Simulation summary

Calculations on C6H4N2O in P2_1/c (at 1 GPa) with r2SCAN+D4 (remark: doubtful) yield a m_e* of 6.08 m₀.
With r2SCAN, we obtain for Ba1 Mn1 O4 Zn1 in Fmm2 a heat of formation of -2.0 eV per atom.
Calculations on Pb2 Sr1 Te3 in P-3m1 (on the lattice of SrCa2Te3) with HSE12s yield a threshold energy for strong absorption (10 per micrometer) of 2.251 eV, a reflectivity at 589 nm of 41.99 %, a refractive index at 589 nm of 4.671, an extinction coefficient at 589 nm of 0.219, a refractive index at 193 nm of 0.868 and an extinction coefficient at 193 nm of 1.517.
Calculations on Cd1 S1 Se4 Zn4 in I-4m2 with r2SCAN yield a m_e* of 0.13 m₀.
Calculations on C4 Si1 Ti1 W2 in P3m1 with r2SCAN yield an incompressibility of 219 GPa.
Calculations on Ag1 Ni3 Sb1 Sn2 in Cm (-3% biaxial strain in the (100) plane) with r2SCAN+rVV10 yield a DOS near E_F (about ±0.2 eV) of 0.440 states/eV per atom, an elastic strain energy of 15.94 meV per atom and an average in-plane stress (tensile positive) of -4.816 GPa.
With HSE06, we obtain for Hf1 La1 O6 Sb1 in P312 a calculated min. direct gap of 5.269 eV.
Calculations on Al1 Au6 Pd1 in P4/mmm with PBEsol yield an atomic volume of 16 Å³ per atom.
With HSE06, we obtain for a 2D sheet of S3 Se1 Zr2 a calculated E_gap of 1.6 eV.
Calculations on Ni7 Ta1 in Fm-3m (+3% uniaxial strain along [110], other dimensions held) with r2SCAN-L (remark: doubtful) yield a spin polarisation near the Fermi level of -58.44 % and a largest single-site spin moment (m_max) of 0.857 μB.
Calculations on C3 Ge1 Si8 in P3m1 with PET-OMAD-S (machine-learned potential) yield a lowest zone-center optical phonon frequency (negative if imaginary) of 63.42 cm⁻¹.
With MACE-MPA-0 (machine-learned potential), we obtain for Co5AlCu in I4mm (-0.8% biaxial strain in the (001) plane) an elastic strain energy of 0.332 meV per atom and an average in-plane stress (tensile positive) of -0.611 GPa.